Calculated properties

Calculations on Ba2PbS3 [P-3m1, no. 164] with WC (remark: doubtful) yield an orientationally averaged effective hole mass (harmonic average) of 0.453 m0.

Calculations on LuCl3 [Pmmn] with vdW-DF yield a mean atomic volume of 28.1 A^3/atom.